Simulation summary

## bare InAs(110) surface, Si atom (in C3H9Si; bonded to 3 C, and to As of the surface) of the adsorbed product of the step SiMe3(NMe2) → SiMe3* + NMe2*, adsorbed at an areal density of 0.64/nm²
HSE06 ΔSCF on r2SCAN+rVV10 geometries results
remark: its lab check passed, but had no case like this; the product may have lower forms
BE(Si 2p3/2) relative to E_vac of the surface prior to adsorption (single-line experimental calibration): 104.93 eV

## bare monoclinic-phase HfO2 (-111) substrate, Si atom (bonded to 3 H and N, and to O of the surface) of intact adsorbed SiH3(NiPr2), adsorbed at an areal density of 0.76/nm²
r2SCAN ΔSCF on r2SCAN+rVV10 geometries results
remark: its lab check passed, but had no case like this; at best metastable, as a reacted form is lower
BE(Si 2p3/2) relative to E_vac of the surface prior to adsorption (single-line experimental calibration): 105.72 eV

## clean Si-Co-Si trilayer-terminated CoSi2(111), surface Si atom (bonded to 3 Co and 3 Si, and to Ti of the adsorbate; level with the adsorbate-free surface's top heavy atom) beside intact adsorbed TiBr4, adsorbed at an areal density of 0.91/nm²
r2SCAN ΔSCF on r2SCAN+rVV10 geometries results
remark: its lab check passed, but had no case like this; partly dissociated, with a bond stretched by over 18%; at best metastable, as a reacted form is lower
binding energy of the Si 2p3/2 photoemission line (zero at the Fermi level, calibrated using one measured line): 98.87 eV
ΔEB(Si 2p3/2) relative to the substrate line: -0.52 eV
initial-state component of the Si 2p3/2 binding energy shift with respect to the substrate line: -0.23 eV
final-state contribution to the Si 2p3/2 core-level shift relative to the substrate peak: -0.29 eV

## bare 4H-polytype SiC(11-20), surface Si atom (bonded to 3 C, and to N of the adsorbate; 0.1 Å below the adsorbate-free surface's top heavy atom) beside reacted SiMe3(NMe2) (split into C4H12NSi (on C and Si) and CH3 (on Si)), adsorbed at an areal density of 0.93/nm²
r2SCAN ΔSCF on r2SCAN+rVV10 geometries results
remark: its lab check passed, but had no case like this; other products may be lower
BE(Si 2p3/2) relative to E_vac of the surface prior to adsorption (single-line experimental calibration): 105.65 eV
ΔEB(Si 2p3/2) relative to the substrate line: 0.12 eV
initial-state component of the Si 2p3/2 binding energy shift with respect to the substrate line: -0.05 eV
final-state contribution to the Si 2p3/2 core-level shift relative to the substrate peak: 0.17 eV